Simulation summary

Compound; Symmetry; Functional; Result
GaCr5Se8; F-43m; r2SCAN; "rms vibrational amplitude of gallium along a single axis at T = 298 K 0.090 Å; rms vibrational amplitude of chromium along a single axis at T = 298 K 0.088 Å; rms vibrational amplitude of selenium along a single axis at T = 298 K 0.087 Å"
high-temperature germanium(IV) selenide; -; r2SCAN+rVV10; "rms vibrational amplitude of germanium along a single axis at T = 298 K 0.143 Å; rms vibrational amplitude of selenium along a single axis at T = 298 K 0.168 Å"
Ba3MgNb2O9; P-3m1; r2SCAN; "rms vibrational amplitude of barium along a single axis at T = 298 K 0.076 Å; rms vibrational amplitude of magnesium along a single axis at T = 298 K 0.071 Å; rms vibrational amplitude of niobium along a single axis at T = 298 K 0.056 Å; rms vibrational amplitude of oxygen along a single axis at T = 298 K 0.083 Å"
orthorhombic Tm2Ni2Al; Immm, No. 71; r2SCAN; "rms vibrational amplitude of thulium along a single axis at T = 298 K 0.085 Å; rms vibrational amplitude of nickel along a single axis at T = 298 K 0.091 Å; rms vibrational amplitude of aluminum along a single axis at T = 298 K 0.083 Å"
monoclinic Ca2GaMoO6; P2_1/c, No. 14; r2SCAN+U; "rms vibrational amplitude of calcium along a single axis at T = 298 K 0.082 Å; rms vibrational amplitude of gallium along a single axis at T = 298 K 0.062 Å; rms vibrational amplitude of molybdenum along a single axis at T = 298 K 0.054 Å; rms vibrational amplitude of oxygen along a single axis at T = 298 K 0.079 Å"
cubic Ba2BiFeO6; Fm-3m, No. 225; r2SCAN+U; "rms vibrational amplitude of barium along a single axis at T = 298 K 0.076 Å; rms vibrational amplitude of bismuth along a single axis at T = 298 K 0.051 Å; rms vibrational amplitude of iron along a single axis at T = 298 K 0.064 Å; rms vibrational amplitude of oxygen along a single axis at T = 298 K 0.094 Å"
rhabdophane-type neodymium(III) phosphate; -; r2SCAN; "rms vibrational amplitude of neodymium along a single axis at T = 298 K 0.074 Å; rms vibrational amplitude of phosphorus along a single axis at T = 298 K 0.077 Å; rms vibrational amplitude of oxygen along a single axis at T = 298 K 0.100 Å"
chalcopyrite copper indium ditelluride; -; r2SCAN+rVV10; "rms vibrational amplitude of copper along a single axis at T = 298 K 0.135 Å; rms vibrational amplitude of indium along a single axis at T = 298 K 0.120 Å; rms vibrational amplitude of tellurium along a single axis at T = 298 K 0.111 Å"
VCoSi; F-43m; r2SCAN; "rms vibrational amplitude of vanadium along a single axis at T = 298 K 0.056 Å; rms vibrational amplitude of cobalt along a single axis at T = 298 K 0.054 Å; rms vibrational amplitude of silicon along a single axis at T = 298 K 0.061 Å"
hexagonal LiHoGe; P-62m, No. 189; r2SCAN; "rms vibrational amplitude of lithium along a single axis at T = 298 K 0.110 Å; rms vibrational amplitude of holmium along a single axis at T = 298 K 0.082 Å; rms vibrational amplitude of germanium along a single axis at T = 298 K 0.081 Å"
monoclinic strontium sulphite; P2_1/m, No. 11; r2SCAN; "rms vibrational amplitude of strontium along a single axis at T = 298 K 0.090 Å; rms vibrational amplitude of sulfur along a single axis at T = 298 K 0.083 Å; rms vibrational amplitude of oxygen along a single axis at T = 298 K 0.106 Å"
ThCr2Si2-type LaCo2Si2; -; r2SCAN; "rms vibrational amplitude of lanthanum along a single axis at T = 298 K 0.072 Å; rms vibrational amplitude of cobalt along a single axis at T = 298 K 0.071 Å; rms vibrational amplitude of silicon along a single axis at T = 298 K 0.077 Å"
orthorhombic ScPtZn; Cmcm, No. 63; r2SCAN; "rms vibrational amplitude of scandium along a single axis at T = 298 K 0.078 Å; rms vibrational amplitude of platinum along a single axis at T = 298 K 0.076 Å; rms vibrational amplitude of zinc along a single axis at T = 298 K 0.092 Å"
monoclinic Sr2Sn3O8; C2/m, No. 12; r2SCAN; "rms vibrational amplitude of strontium along a single axis at T = 298 K 0.079 Å; rms vibrational amplitude of tin along a single axis at T = 298 K 0.066 Å; rms vibrational amplitude of oxygen along a single axis at T = 298 K 0.083 Å"
apatite-type Ba2La3Si3O12F; -; r2SCAN; "rms vibrational amplitude of barium along a single axis at T = 298 K 0.085 Å; rms vibrational amplitude of lanthanum along a single axis at T = 298 K 0.073 Å; rms vibrational amplitude of silicon along a single axis at T = 298 K 0.069 Å; rms vibrational amplitude of oxygen along a single axis at T = 298 K 0.096 Å; rms vibrational amplitude of fluorine along a single axis at T = 298 K 0.131 Å"
VIrGe; F-43m; r2SCAN; "rms vibrational amplitude of vanadium along a single axis at T = 298 K 0.060 Å; rms vibrational amplitude of iridium along a single axis at T = 298 K 0.058 Å; rms vibrational amplitude of germanium along a single axis at T = 298 K 0.066 Å"